Computed values

## SnW2Se4Te2 (P3m1)
HSE06 results
calculated VBM–CBM gap: 0.00 eV